Computed values

At the r2SCAN+rVV10 level, Ag2MnAlSe4 (space group No. 82) (calculated at 300 K) (remark: metallic, and in good metals electrons carry most of the heat; the lattice part leaves out scattering by electrons, so may be too high) shows a lattice thermal conductivity of 0.97 W/(m K), an isotopically pure lattice thermal conductivity of 0.97 W/(m K), a lattice thermal conductivity in 100 nm grains of 0.72 W/(m K), a lattice thermal diffusivity of 0.61 mm²/s, an isochoric heat capacity of 1.59 MJ/(m³ K) and a heat capacity weighted anharmonic linewidth percent of frequency of 4.4.
According to r²SCAN, EuCdB5O10 (space group No. 14) (calculated at 600 K) has a lattice thermal conductivity (a) of 2.0 W/(m K), a lattice thermal conductivity (b) of 1.9 W/(m K) and a lattice thermal conductivity (c) of 1.6 W/(m K).
At the r²SCAN level, Y2Si3O3N4 (space group P-421m) (at 600 K) shows a lattice thermal conductivity (a) of 2.9 W/(m K), a lattice thermal conductivity (b) of 2.9 W/(m K) and a lattice thermal conductivity (c) of 2.0 W/(m K).
According to r²SCAN, magnesium diselenite (MgSe2O5) (space group No. 60) (calculated at 600 K) has a lattice thermal conductivity (a) of 2.0 W/(m K), a lattice thermal conductivity (b) of 1.4 W/(m K) and a lattice thermal conductivity (c) of 1.7 W/(m K).
At the r2SCAN+U level, CuNiGaF6 (space group No. 163) (calculated at 300 K) shows a lattice thermal conductivity (a) of 2.5 W/(m K), a lattice thermal conductivity (b) of 2.5 W/(m K) and a lattice thermal conductivity (c) of 1.1 W/(m K).
At the r²SCAN level, lithium niobite (LiNbO2) (space group No. 194) (calculated at 600 K) shows a lattice thermal conductivity of 8.5 W/(m K), an isotopically pure lattice thermal conductivity of 8.6 W/(m K), a lattice thermal conductivity in 100 nm grains of 7.5 W/(m K), a lattice thermal diffusivity of 2.1 mm²/s, an isochoric heat capacity of 4.02 MJ/(m³ K) and a heat capacity weighted anharmonic linewidth percent of frequency of 4.5.
At the r²SCAN level, CaLu2O4 (space group No. 63) (calculated at 300 K) shows a lattice thermal conductivity (a) of 9.9 W/(m K), a lattice thermal conductivity (b) of 5.6 W/(m K) and a lattice thermal conductivity (c) of 5.2 W/(m K).
According to r2SCAN+rVV10, Au3NbTe4 (space group No. 215) (calculated at 300 K) has a lattice thermal conductivity of 2.8 W/(m K), an isotopically pure lattice thermal conductivity of 2.8 W/(m K), a lattice thermal conductivity in 100 nm grains of 1.2 W/(m K), a lattice thermal diffusivity of 2.1 mm²/s, an isochoric heat capacity of 1.34 MJ/(m³ K) and a heat capacity weighted anharmonic linewidth percent of frequency of 2.7.